First-principles data

crystal; space group; system; functional; remark; result
Ge (germanium); -; complex of substitutional B and substitutional Sb (B_Ge–Sb_Ge), most stable geometry for each charge state; DD-r²SCAN; -; "relaxation volume of the defect with charge 0 -10.6 Å^3; formation energy sensitivity to equibiaxial tensile strain in the (001) plane for the defect with charge 0, ∂E_form/∂ε 63 meV/%; lowest slope of formation energy vs. tensile strain among defect orientations, uniaxial stress along [110], charge 0 27 meV/%; maximum ∂E_form/∂ε over orientations, uniaxial tension along [110] with lateral relaxation, charge state 0 35 meV/%"
alpha-Al2O3; R-3c; interstitial Fe, in its lowest form at each charge; DD-r²SCAN; not checked against measurements; "V_rel (q = +3, EF = VBM) 12.9 Å^3; relaxation volume at charge +3, Fermi level at the bottom of the conduction band 37.0 Å^3"
bixbyite indium oxide; Ia-3, cubic; complex of Ga substituting for In and Mo substituting for In (Ga_In–Mo_In), most stable geometry for each charge state; DD-r²SCAN; not checked against measurements; "V_rel (q = +2, EF = VBM) -10.2 Å^3; relaxation volume at charge +2, Fermi level at the bottom of the conduction band 1.2 Å^3"
cassiterite (tin dioxide); -; complex of Al substituting for Sn and Al substituting for Sn (Al_Sn–Al_Sn), most stable geometry for each charge state; HSE06; not checked against measurements; "V_rel (q = -1, EF = VBM) -14.1 Å^3; relaxation volume at charge -1, Fermi level at the bottom of the conduction band -22.9 Å^3"
GaAs (gallium arsenide); -; Re substituting for Ga (Re_Ga), most stable geometry for each charge state; r2SCAN; -; "relaxation volume of the defect with charge 0 -0.6 Å^3; formation energy sensitivity to equibiaxial tensile strain in the (001) plane for the defect with charge 0, ∂E_form/∂ε 3 meV/%; strain derivative of the defect formation energy under uniaxial tension along [110], charge state 0 2 meV/%"
ZnSe (zinc selenide); -; complex of N substituting for Se and a missing Se atom (N_Se–v_Se), most stable geometry for each charge state; DD-r²SCAN; not checked against measurements; "V_rel (q = +1, EF = VBM) -9.2 Å^3; relaxation volume at charge +1, Fermi level at the bottom of the conduction band 2.0 Å^3; minimum dE_f/dε over defect orientations for biaxial tensile strain in the (001) plane, q = +1, EF at the VBM 6 meV/%; (dE_f/dε_∥)_max over orientations, (001) biaxial strain, tension positive, q = +1, EF = E_VBM 45 meV/%; lowest slope of formation energy vs. tensile strain among defect orientations, uniaxial stress along [110], charge +1, Fermi level at the valence band maximum -13 meV/%; max ∂E_form/∂ε for [110] uniaxial stress, tension positive, maximum taken over orientations, charge state q = +1, εF = VBM 24 meV/%"
4H-silicon carbide; -; complex of Ga substituting for Si and S substituting for C (Ga_Si–S_C), most stable geometry for each charge state; r2SCAN; not checked against measurements; "V_rel (q = +1, EF = VBM) 13.3 Å^3; relaxation volume at charge +1, Fermi level at the bottom of the conduction band 13.6 Å^3; linear strain dependence of the formation energy under in-plane biaxial tension on (001), defect charge +1, Fermi level pinned at the valence band edge -373 meV/%; lowest slope of formation energy vs. tensile strain among defect orientations, uniaxial stress along [100], charge +1, Fermi level at the valence band maximum -163 meV/%; max ∂E_form/∂ε for [100] uniaxial stress, tension positive, maximum taken over orientations, charge state q = +1, εF = VBM -142 meV/%"
diamond cubic Si; Fd-3m; Au on Si's site next to interstitial O, in its lowest form at each charge; HSE06; -; "V_rel (q = +1, EF = VBM) 13.5 Å^3; relaxation volume at charge +1, Fermi level at the bottom of the conduction band 10.7 Å^3; minimum dE_f/dε over defect orientations for biaxial tensile strain in the (001) plane, q = +1, EF at the VBM -186 meV/%; (dE_f/dε_∥)_max over orientations, (001) biaxial strain, tension positive, q = +1, EF = E_VBM 59 meV/%; lowest slope of formation energy vs. tensile strain among defect orientations, uniaxial stress along [110], charge +1, Fermi level at the valence band maximum -151 meV/%; max ∂E_form/∂ε for [110] uniaxial stress, tension positive, maximum taken over orientations, charge state q = +1, εF = VBM 72 meV/%"
HfZrO4 (HZO); Pc, monoclinic; complex of Y substituting for Zr and Y substituting for Zr (Y_Zr–Y_Zr), atomically ordered alloy, global-minimum geometry for each charge state q; DD-r²SCAN; "the pair may not be bound; not checked against measurements"; "V_rel (q = -2, EF = VBM) 14.1 Å^3; relaxation volume at charge -2, Fermi level at the bottom of the conduction band 9.8 Å^3; linear strain dependence of the formation energy under in-plane biaxial tension on (001), defect charge -2, Fermi level pinned at the valence band edge -238 meV/%; dE^f/dε under [100] uniaxial tension, charge state -2, EF = EV -15 meV/%"
GaN (gallium nitride); -; complex of Mn substituting for Ga and an interstitial Be atom (Mn_Ga–Be_i), most stable geometry for each charge state; DD-r²SCAN; not checked against measurements; "V_rel (q = +2, EF = VBM) 8.6 Å^3; relaxation volume at charge +2, Fermi level at the bottom of the conduction band 20.6 Å^3; linear strain dependence of the formation energy under in-plane biaxial tension on (001), defect charge +2, Fermi level pinned at the valence band edge -238 meV/%; lowest slope of formation energy vs. tensile strain among defect orientations, uniaxial stress along [100], charge +2, Fermi level at the valence band maximum -81 meV/%; max ∂E_form/∂ε for [100] uniaxial stress, tension positive, maximum taken over orientations, charge state q = +2, εF = VBM -80 meV/%"
Hf (hafnium); P63/mmc, hexagonal; F at a vacancy trap site, F coordinated by 3 Hf; r2SCAN; rough, from a coarse k-mesh; Ω_rel -2.4 Å^3
Ta4N5; I4/m; B migration by the interstitial mechanism, at the highest saddle for diffusion along [001], B next to 1 N, host N displaced off the lattice sites; r2SCAN; rough, from a coarse k-mesh; Ω_rel 14.1 Å^3
HfAl; Cmcm, orthorhombic; complex of an interstitial C atom and a missing Al atom (C_i–v_Al), in a hole beside the vacant site; r2SCAN; -; "defect relaxation volume (192-site supercell) -0.1 Å^3; nearest defect atom–Al distance 2.09 Å; offset of the C atom from the centre of the vacant lattice site 2.06 Å"
hafnon (hafnium silicate); -; interstitial Ru atom (Ru_i), at the global minimum of its migration energy profile; HSE06; not checked against measurements; "V_rel (q = +1, EF = VBM) 9.1 Å^3; relaxation volume at charge +1, Fermi level at the bottom of the conduction band 13.1 Å^3"
zinc-blende GaP; F-43m; Cd on Ga's site next to Zn on Ga's site, in its lowest form at each charge; HSE06; not checked against measurements; "V_rel (q = -1, EF = VBM) 8.7 Å^3; relaxation volume at charge -1, Fermi level at the bottom of the conduction band 11.9 Å^3; minimum dE_f/dε over defect orientations for biaxial tensile strain in the (001) plane, q = -1, EF at the VBM -72 meV/%; (dE_f/dε_∥)_max over orientations, (001) biaxial strain, tension positive, q = -1, EF = E_VBM -19 meV/%; lowest slope of formation energy vs. tensile strain among defect orientations, uniaxial stress along [110], charge -1, Fermi level at the valence band maximum -46 meV/%; max ∂E_form/∂ε for [110] uniaxial stress, tension positive, maximum taken over orientations, charge state q = -1, εF = VBM 27 meV/%"
AlN (aluminum nitride); -; complex of Ge substituting for Al and Ge substituting for Al (Ge_Al–Ge_Al), most stable geometry for each charge state; DD-r²SCAN; not checked against measurements; "relaxation volume of the defect with charge 0 8.7 Å^3; formation energy sensitivity to equibiaxial tensile strain in the (001) plane for the defect with charge 0, ∂E_form/∂ε -21 meV/%; lowest slope of formation energy vs. tensile strain among defect orientations, uniaxial stress along [100], charge 0 -12 meV/%; maximum ∂E_form/∂ε over orientations, uniaxial tension along [100] with lateral relaxation, charge state 0 1 meV/%"